DFT results

r²SCAN predicts that HfZr7 [Immm, No. 71] (+2.4% equibiaxial strain in (100), other strain components zero) has a mean distance to the closest neighbouring atom of 3.023 angstrom, a distance from zirconium to the closest atom in its first coordination shell of 2.989 angstrom and a maximum first-shell Zr–neighbour separation r_max of 3.425 angstrom.
r²SCAN gives In2B2N3P [Imm2, No. 44] a density of 5.277 g/cm³, a mean distance to the closest neighbouring atom of 1.730 angstrom, a cell length a of 3.205 angstrom, a lattice parameter b of 9.412 angstrom, a c-axis length of 6.765 angstrom and an avg. NN distance at the P site (2 neighbors) of 1.908 angstrom.
r²SCAN predicts that K4Na2SbBi [P-6m2, No. 187] (ε = -3.6% along [1-100], all other strain components zero) has an E_strain of 5.692 meV/atom and an axial stress under uniaxial loading (tensile positive) of -1.331 GPa.
SCAN+rVV10 gives Hf5N4 [I4/m, No. 87] (remark: doubtful: it includes the strain energy of another functional's geometry) a formation energy from the elements of -1.82 eV/atom.
RS-DDH predicts that LiSnCl3 [Pm] has a theoretical bandgap of 5.13 eV.
GGA-PBEsol predicts that TaRuCoGa [F-43m, No. 216] (biaxially strained by -1% in the (111) plane) has an orbital moment of the most magnetic element of 0.036 μ_B, an E_strain of 3.876 meV/atom and a mean biaxial stress (tension positive) of -4.288 GPa.
HSE gives L10 TiRh (biaxially strained by -2% in the (001) plane) a theoretical bandgap of 0.00 eV. In the lab, unstrained TiRh (phase not stated) shows a band gap of 0 eV (a metal, no gap).
r²SCAN gives Zn4GeSTe4 [I4mm] a DOS within ~0.2 eV of EF of 0.280 states/eV per atom.
PET-OMat-S (machine-learned potential) predicts that Ti2Ir6B [Fm-3m] has a formation energy from the elements of -0.68 eV/atom.
MACE-MPA-0 (machine-learned potential) predicts that Ge7Si [P-43m, No. 215] has a G_Hill of 43.23 GPa, a modulus of elasticity (Hill average) of 108.8 GPa, an elastic tensor component C11 of 115.6 GPa, an elastic tensor component C12 of 55.09 GPa, an elastic tensor component C44 of 54.90 GPa and an isotropic Poisson ratio (VRH) of 0.259.
MACE-MPA-0+D3(BJ) (machine-learned potential) gives La2GeBr2 [P-3m1, No. 164] (+1.12% shear, axes [1-100] and [11-20]) an E_strain of 0.208 meV/atom and a shearing stress (τ) of 0.185 GPa.
TASK predicts that dicalcium manganate (Ca2MnO4) [I4/mmm, No. 139] (remark: not the ground state) has a DOS within ~0.2 eV of EF of 0.288 states/eV per atom, an electron spin polarization in an energy window around EF of 80.05 % and a maximum local spin moment of 2.928 μ_B. Experimentally, it has an ordered moment of 2 μB (tetragonal, for Mn, 4.2 K).
HSE predicts that CsHgInCl6 [P312, No. 149] has an atomic volume of 34.9 A^3/atom.
HSE predicts that Sb2NaTe4 [P3m1, No. 156] has a DOS within ~0.2 eV of EF of 0.350 states/eV per atom.
r²SCAN predicts that Sn2GeSiO8 [I-4, No. 82] has an atomic volume of 10.1 A^3/atom.
rVV10 predicts that Ti3Se2Te4 [P-6m2, No. 187] (remark: without LO-TO splitting) has a highest-frequency Γ mode without LO–TO splitting of 264 cm^-1.
PET-OMAD-S (machine-learned potential) predicts that TaSiGe [P3112] (-0.8% uniaxial strain along [0001]) has an atomic volume of 15.0 A^3/atom.
HSE gives Cd2SnSiP4 [I-4, No. 82] a cell length a of 5.807 angstrom, a c-axis length of 11.04 angstrom, a density of 4.419 g/cm³ and a mean distance to the closest neighbouring atom of 2.367 angstrom.
GGA-PBEsol gives Zn2SSe [I4_1/amd, No. 141] a DOS within ~0.2 eV of EF of 0.300 states/eV per atom.
PET-MAD-S 1.6 (machine-learned potential) gives Ti3V2N4 [C2/m, No. 12] a bulk modulus B0 of 250 GPa.
BEEF-vdW predicts that Bi2SbS4 [Imma] (-1% uniaxial strain along [100]) has a theoretical bandgap of 0.00 eV.
r²SCAN+rVV10 predicts that ZrMo3Se8 [R-3m] has a DOS within ~0.4 eV of EF of 0.534 states/eV per atom.
TPSSh gives tetragonal tungsten trioxide [P4/ncc, No. 130] (-0.75% [001] uniaxial strain) an optical absorption threshold at 10 per micron of 2.641 eV, a n at 589 nm of 2.901, a n at 193 nm of 1.437 and a 193 nm extinction coefficient of 1.773. In experiments on unstrained WO3 (P21/c), the refractive index is 2.5 (single crystal, 298 K, mean of principal indices, modified Chaulnes method).
LDA predicts that Hg3Sn3S2Te4 [P4mm, No. 99] has an atomic volume of 26.3 A^3/atom.